Simulation summary

BaEuCu$_2$S$_2$F$_2$ (space group P4mm) by DFT (r2SCAN) -> 5p orbital population per Ba atom (occupied states) 5.9, mean energy of the filled barium 5p states measured from the valence band edge -14.46 eV, 5d orbital population per Eu atom (occupied states) 0.9, mean energy of the filled europium 5d states measured from the valence band edge -5.91 eV, 4f orbital population per Eu atom (occupied states) 7.0, mean energy of the filled europium 4f states measured from the valence band edge -0.13 eV